First-principles data

PBEsol+D3 run on MgCdZnO3 in C2/m (remark: doubtful: it includes the strain energy of another functional's geometry) finished: formation energy per atom = -1.7 eV/atom
PBEsol run on orthorhombic zirconium orthogermanate (ZrGeO4) in Cmmm, no. 65, (010) slab, 13.4 Å slab finished: electron affinity χ = 6.2 eV
PBEsol run on (010) monoclinic MoHfAs4 surface in Cm, no. 8, 8.4 Å slab finished: work function φ = 4.5 eV
GFN1-xTB (tight binding) run on Al6PAs5 in Pm finished: volume per atom = 22 Å3/atom
PBEsol run on CdGeP2 in R3m, Al substituting for Ge, 1 in 7 finished: substitution energy = -1.0 eV
PBE run on rutile MoO2 in P42/mnm, (001) surface, 8.0 Å film (remark: doubtful: a missing or small moment may come from starting with too little spin, or none) finished: surface formation energy = 1.2 J/m²
PET-MAD-S 1.6 (machine-learned potential) run on (100) tetragonal CuZrTa surface in I4mm, no. 107, 5.8 Å slab finished: surface formation energy = 2.1 J/m²
PBE+D3 run on monoclinic ordered Sn0.5Si0.5O2 in C2, no. 5 finished: formation energy per atom = -1.9 eV/atom